Simulation summary

Within RPBE//rev-vdW-DF2, HCl* → Cl* + H* on the Si-terminated IrSi(011) surface (b < a < c setting) (remark: not checked against measurements) is found to have a reaction energy for separately adsorbed reactants and products of -1.32 eV. The reaction In(CH3)3(g) + NH2* → NH(In(CH3)2)* + CH4(g) (exchange with a surface group; the two bonds swap partners) at a surface Al atom on otherwise clean AlN(10-10) (a neighbouring N bears H, 1.23 nm² cell) was studied in HSE06-D3(BJ)//r2SCAN+rVV10 (remark: not checked against measurements; the reference surface relaxed to a lower form; the surface rearranged as it relaxed), where its energy barrier measured from the adsorbed state equals 1.86 eV and its saddle-point energy relative to the separated reactants equals -0.77 eV. an Os-rich APB in CsCl-structure OsAl, boundary plane (1 0 0), APB vector 1/2[1 -1 1] was studied in DFT (r2SCAN) (remark: not checked against measurements), where its APB formation energy per unit area, elemental Al as the reservoir equals 1.964 J/m2. Within DFT (r2SCAN), an ordered alloy with Ti on 1 of 16 Si sites in Si (elemental silicon) in Fd-3m (charge-neutral Si15Ti cell with F-43m symmetry, under [111] uniaxial tensile stress, remaining stresses zero) is found to have a ΔV/V_0 at 1% tensile strain of 0.5 %, a ΔV/V_0 at 2.5% tensile strain of 1.3 %, a ΔV/V_0 at 5% tensile strain of 2.6 %, a ΔV/V_0 at 7.5% tensile strain of 4.0 %, a ΔV/V_0 at 10% tensile strain of 5.4 % and a ΔV/V_0 at 12.5% tensile strain of 7.0 %. gaseous CaH (name: calcium monohydride) was studied in PBE0-D3(BJ)//ωB97X-D3(BJ) (remark: not checked against measurements), where its ionization energy without geometry relaxation equals 5.72 eV, its adiabatic ionization energy equals 5.68 eV, its EA_v equals 0.77 eV, its EA_adiab equals 0.81 eV and its vertical photodetachment energy of the anion equals 0.83 eV. interstitial H near the interface of amorphous HfO2 on amorphous SiO2 (0.4 Å into the amorphous SiO2 from interface 2, bonded to 1 O at charge +1, bonded to 1 Si at charge -1, Fermi level at the VBM of amorphous HfO2, against H2 molecules) was studied in hybrid DFT (HSE06) (remark: one site in one model; not converged with the cell's size; its depth differs with its charge; not checked against measurements), where its formation energy of the -1 charge state equals 4.05 eV. a Si dangling bond (backed by three N) with P in place of the Si near the interface of Si3N4 on the polar faces of GaN (1.0 Å into amorphous Si3N4 from interface 2 (N face, (000-1), of GaN)) was studied in DFT (r2SCAN) (remark: one site in one model; not checked against measurements), where its passivation reaction energy (negative if exothermic) exchanging atoms with black P and Si (Fermi level at mid-gap of GaN) equals 2.01 eV. aqueous [Sr(C2H4NO2)(H2O)7]⁺ (dodecahedral, singlet, ligand bound by 1 carboxyl O; ligand, in any protonation state: glycinate) was studied in B3LYP-D4/C-PCM with 12 explicit outer waters, where its mean strontium–carboxyl oxygen bond length equals 2.522 Å, its ⟨r(Sr–OH2)⟩ equals 2.681 Å, its number of H-bonds donated to outer-shell waters equals 13 and its count of accepted hydrogen bonds from outer-sphere water equals 6. interstitial N at the coincidence interface of B20 CoSi(001) with Ti-terminated TiN(111) (one solute atom per 1.15 nm², matched at 6:15 surface cells, rotated by 0°, TiN strained by 1.5% and -2.4%) was studied in DFT (PBEsol) (remark: not checked against measurements; an idealized interface, with no sites tried inside the TiN; the interface was relaxed in a higher electronic state), where its E_seg at the most stable site, relative to a bulk CoSi interstitial site (negative = bound) equals -3.64 eV. Within DFT (LDA), Zn and Ti co-doped wurtzite GaN (8.33% and 8.33% of cation sites, respectively) (single-domain (0001) epitaxial film, +2% biaxial strain, alloy modeled by one Ga40Zn4Ti4N48 SQS) (remark: not checked against measurements) is found to have an elastic modulus C11 of 310 GPa, an elastic modulus C12 of 114 GPa, an elastic modulus C13 of 101 GPa, an elastic modulus C33 of 319 GPa and an elastic modulus C44 of 89 GPa. SiH3SiH* → SiH3* + SiH* on the Si-terminated C49-TiSi2(021) surface (a < c < b) was studied in RPBE//rev-vdW-DF2 (remark: not checked against measurements), where its reaction energy for separately adsorbed reactants and products equals -0.71 eV. an isolated Ca⁰–Zn⁰ atom pair (collision treated classically, repulsive wall only, lowest state found, as a function of relative translational energy) was studied in scalar-relativistic PBE0 (remark: not checked against measurements), where its elastic momentum-transfer cross section Q_m at 100 eV equals 3.48 Å², its elastic momentum-transfer cross section Q_m at 300 eV equals 2.00 Å², its elastic momentum-transfer cross section Q_m at 1000 eV equals 1.03 Å² and its elastic momentum-transfer cross section Q_m at 3000 eV equals 0.519 Å².